DFT results

We ran r²SCAN + spin-orbit coupling on Bi2Te2S (space group P21/m) (remark: The undoped crystal's own electrons and holes change the coefficient by 10 μV/K or more up to 10¹⁹ per cm³ at 300 K, up to 10²⁰ at 600 K and up to 10²¹ at 900 K, and the second set's often at heavier doping and lower temperature too. Those values, of which some even have their sign reversed, hang on the gap, and on giving electrons and holes the same relaxation time. r2SCAN usually makes a gap too narrow. HSE06 gives these bands a gap of 0.18 eV) and found that its undoped electrical conductivity over relaxation time along the best-conducting direction at 300 K is 1.5 ×10¹⁸ per Ω m s, its undoped electrical conductivity over relaxation time along the best-conducting direction at 600 K is 11 ×10¹⁸ per Ω m s, its undoped electrical conductivity over relaxation time along the best-conducting direction at 900 K is 27 ×10¹⁸ per Ω m s, its second-largest principal value of intrinsic σ/τ at 300 K is 0.38 ×10¹⁸ per Ω m s, its second-largest principal value of intrinsic σ/τ at 600 K is 2.2 ×10¹⁸ per Ω m s and its second-largest principal value of intrinsic σ/τ at 900 K is 4.9 ×10¹⁸ per Ω m s.
When β-tin monoselenide is calculated with r²SCAN + spin-orbit coupling (remark: The undoped crystal's own electrons and holes change the coefficient by 10 μV/K or more up to 10¹⁸ per cm³ at 600 K and up to 10¹⁹ at 900 K, and the second set's often at heavier doping and lower temperature too. Those values hang on the gap, and on giving electrons and holes the same relaxation time. r2SCAN usually makes a gap too narrow. HSE06 gives these bands a gap of 0.45 eV), the relaxation-time-normalized electrical conductivity of the undoped crystal at 300 K is 0.0073 ×10¹⁸ per Ω m s, the relaxation-time-normalized electrical conductivity of the undoped crystal at 600 K is 0.34 ×10¹⁸ per Ω m s and the relaxation-time-normalized electrical conductivity of the undoped crystal at 900 K is 1.7 ×10¹⁸ per Ω m s.
We ran HSE06 + spin-orbit coupling on Zr2Al4C5 (space group R-3m) and found that its undoped conductivity σ along lattice vector a divided by scattering time τ at 300 K is 110 ×10¹⁸ per Ω m s, its undoped conductivity σ along lattice vector a divided by scattering time τ at 600 K is 110 ×10¹⁸ per Ω m s, its undoped conductivity σ along lattice vector a divided by scattering time τ at 900 K is 120 ×10¹⁸ per Ω m s, its undoped electrical conductivity over relaxation time along the c axis at 300 K is 32 ×10¹⁸ per Ω m s, its undoped electrical conductivity over relaxation time along the c axis at 600 K is 29 ×10¹⁸ per Ω m s and its undoped electrical conductivity over relaxation time along the c axis at 900 K is 26 ×10¹⁸ per Ω m s.
When RhSnS (space group P21/c) is calculated with r²SCAN + spin-orbit coupling (remark: The undoped crystal's own electrons and holes change the coefficient by 10 μV/K or more up to 10¹⁸ per cm³ at 300 K, up to 10¹⁹ at 600 K and up to 10²⁰ at 900 K, and the second set's often at heavier doping and lower temperature too. Those values hang on the gap, and on giving electrons and holes the same relaxation time. r2SCAN usually makes a gap too narrow. HSE06 gives these bands a gap of 0.53 eV), the relaxation-time-normalized electrical conductivity of the undoped crystal at 300 K is 0.032 ×10¹⁸ per Ω m s, the relaxation-time-normalized electrical conductivity of the undoped crystal at 600 K is 1.1 ×10¹⁸ per Ω m s and the relaxation-time-normalized electrical conductivity of the undoped crystal at 900 K is 4.2 ×10¹⁸ per Ω m s.
When BaIn2 (space group Imma) is calculated with r²SCAN + spin-orbit coupling (remark: The undoped crystal's own electrons and holes change the coefficient by 10 μV/K or more up to 10²¹ per cm³ at 300 K, up to 10²¹ at 600 K and up to 10²¹ at 900 K, and the second set's often at heavier doping and lower temperature too. Those values hang on the overlap, and on giving electrons and holes the same relaxation time. r2SCAN can close a real gap. HSE06 gives these bands no gap), the relaxation-time-normalized electrical conductivity of the undoped crystal at 300 K is 92 ×10¹⁸ per Ω m s, the relaxation-time-normalized electrical conductivity of the undoped crystal at 600 K is 93 ×10¹⁸ per Ω m s and the relaxation-time-normalized electrical conductivity of the undoped crystal at 900 K is 95 ×10¹⁸ per Ω m s.
When Ga4GeSb2Se (space group I-42m) is calculated with r²SCAN + spin-orbit coupling (remark: The undoped crystal's own electrons and holes change the coefficient by 10 μV/K or more up to 10¹⁹ per cm³ at 600 K and up to 10¹⁹ at 900 K, and the second set's often at heavier doping and lower temperature too. Those values, of which some even have their sign reversed, hang on the gap, and on giving electrons and holes the same relaxation time. r2SCAN usually makes a gap too narrow. HSE06 gives these bands a gap of 0.58 eV), the relaxation-time-normalized electrical conductivity of the undoped crystal at 300 K is 0.010 ×10¹⁸ per Ω m s, the relaxation-time-normalized electrical conductivity of the undoped crystal at 600 K is 0.31 ×10¹⁸ per Ω m s and the relaxation-time-normalized electrical conductivity of the undoped crystal at 900 K is 1.3 ×10¹⁸ per Ω m s.
We ran r²SCAN + spin-orbit coupling on PbZrO4 (space group I41md) and found that its relaxation-time-normalized electrical conductivity of the undoped crystal at 900 K is 0.0017 ×10¹⁸ per Ω m s.
We ran r²SCAN + spin-orbit coupling on Rb2Te5 (space group C2/m) (remark: The undoped crystal's own electrons and holes change the coefficient by 10 μV/K or more up to 10¹⁸ per cm³ at 600 K and up to 10¹⁹ at 900 K, and the second set's often at heavier doping and lower temperature too. Those values, of which some even have their sign reversed, hang on the gap, and on giving electrons and holes the same relaxation time. r2SCAN usually makes a gap too narrow. HSE06 gives these bands a gap of 0.76 eV) and found that its relaxation-time-normalized electrical conductivity of the undoped crystal at 300 K is 0.00052 ×10¹⁸ per Ω m s, its relaxation-time-normalized electrical conductivity of the undoped crystal at 600 K is 0.12 ×10¹⁸ per Ω m s and its relaxation-time-normalized electrical conductivity of the undoped crystal at 900 K is 0.98 ×10¹⁸ per Ω m s.
When RhSnSbO6 (space group P42nm) is calculated with r²SCAN + spin-orbit coupling (remark: The undoped crystal's own electrons and holes change the coefficient by 10 μV/K or more up to 10¹⁸ per cm³ at 900 K, and the second set's often at heavier doping and lower temperature too. Those values hang on the gap, and on giving electrons and holes the same relaxation time. r2SCAN usually makes a gap too narrow. HSE06 gives these bands a gap of 2.64 eV; The holes are so heavy that they may hop rather than move in bands, which the calculation assumes), the undoped conductivity σ along lattice vector a divided by scattering time τ at 900 K is 0.0078 ×10¹⁸ per Ω m s and the undoped electrical conductivity over relaxation time along the c axis at 900 K is 0.0042 ×10¹⁸ per Ω m s.
When K2Cu2ThS4 (space group C2/m) is calculated with HSE06 + spin-orbit coupling, the relaxation-time-normalized electrical conductivity of the undoped crystal at 900 K is 5.4e-05 ×10¹⁸ per Ω m s.
When ScSbSe3 (space group P21/m) is calculated with HSE06 + spin-orbit coupling, the relaxation-time-normalized electrical conductivity of the undoped crystal at 600 K is 0.00016 ×10¹⁸ per Ω m s and the relaxation-time-normalized electrical conductivity of the undoped crystal at 900 K is 0.0083 ×10¹⁸ per Ω m s.
When Cd2GeSiAs4 (space group I-4) is calculated with r²SCAN + spin-orbit coupling (remark: The undoped crystal's own electrons and holes change the coefficient by 10 μV/K or more up to 10¹⁸ per cm³ at 900 K, and the second set's often at heavier doping and lower temperature too. Those values hang on the gap, and on giving electrons and holes the same relaxation time. r2SCAN usually makes a gap too narrow. HSE06 gives these bands a gap of 1.01 eV), the relaxation-time-normalized electrical conductivity of the undoped crystal at 600 K is 0.0058 ×10¹⁸ per Ω m s and the relaxation-time-normalized electrical conductivity of the undoped crystal at 900 K is 0.086 ×10¹⁸ per Ω m s.
We ran r²SCAN + spin-orbit coupling on LaTeF (space group P63/mmc) (remark: The undoped crystal's own electrons and holes change the coefficient by 10 μV/K or more up to 10¹⁸ per cm³ at 900 K, and the second set's often at heavier doping and lower temperature too. Those values hang on the gap, and on giving electrons and holes the same relaxation time. r2SCAN usually makes a gap too narrow. HSE06 gives these bands a gap of 1.36 eV) and found that its undoped conductivity σ along lattice vector a divided by scattering time τ at 600 K is 0.00014 ×10¹⁸ per Ω m s, its undoped conductivity σ along lattice vector a divided by scattering time τ at 900 K is 0.0066 ×10¹⁸ per Ω m s, its undoped electrical conductivity over relaxation time along the c axis at 600 K is 0.00014 ×10¹⁸ per Ω m s and its undoped electrical conductivity over relaxation time along the c axis at 900 K is 0.0073 ×10¹⁸ per Ω m s.
We ran HSE06 + spin-orbit coupling on Sr4As2O (space group I4/mmm) and found that its undoped conductivity σ along lattice vector a divided by scattering time τ at 900 K is 0.00015 ×10¹⁸ per Ω m s and its undoped electrical conductivity over relaxation time along the c axis at 900 K is 4.5e-05 ×10¹⁸ per Ω m s.
When ZnSnAs2 (space group P-4m2) is calculated with r²SCAN + spin-orbit coupling (remark: The undoped crystal's own electrons and holes change the coefficient by 10 μV/K or more up to 10¹⁸ per cm³ at 300 K, up to 10¹⁹ at 600 K and up to 10²⁰ at 900 K, and the second set's often at heavier doping and lower temperature too. Those values, of which some even have their sign reversed, hang on the gap, and on giving electrons and holes the same relaxation time. r2SCAN usually makes a gap too narrow. HSE06 gives these bands a gap of 0.42 eV), the undoped conductivity σ along lattice vector a divided by scattering time τ at 300 K is 0.11 ×10¹⁸ per Ω m s, the undoped conductivity σ along lattice vector a divided by scattering time τ at 600 K is 0.74 ×10¹⁸ per Ω m s, the undoped conductivity σ along lattice vector a divided by scattering time τ at 900 K is 2.3 ×10¹⁸ per Ω m s, the undoped electrical conductivity over relaxation time along the c axis at 300 K is 0.056 ×10¹⁸ per Ω m s, the undoped electrical conductivity over relaxation time along the c axis at 600 K is 0.48 ×10¹⁸ per Ω m s and the undoped electrical conductivity over relaxation time along the c axis at 900 K is 1.6 ×10¹⁸ per Ω m s.
We ran r²SCAN + spin-orbit coupling on Ag2ZnSiO4 (space group Pc) (remark: The undoped crystal's own electrons and holes change the coefficient by 10 μV/K or more up to 10¹⁹ per cm³ at 900 K, and the second set's often at heavier doping and lower temperature too. Those values, of which some even have their sign reversed, hang on the gap, and on giving electrons and holes the same relaxation time. r2SCAN usually makes a gap too narrow. HSE06 gives these bands a gap of 2.18 eV; The holes are so heavy that they may hop rather than move in bands, which the calculation assumes) and found that its relaxation-time-normalized electrical conductivity of the undoped crystal at 600 K is 0.0010 ×10¹⁸ per Ω m s and its relaxation-time-normalized electrical conductivity of the undoped crystal at 900 K is 0.043 ×10¹⁸ per Ω m s.